Q: What does DFT (PBE) give for Ta3VO10 (tantalum vanadium oxide) (space group No. 38)?
A: The average volume per atom is 16 Å³/atom.